AuTlI₃Br (Cc, No. 9)
functional: HSE06
remark: doubtful: it includes the strain energy of another functional's geometry
energy of mixing from AuTlBr4 and AuTlI4 in the C2/m structure: -0.360 meV/atom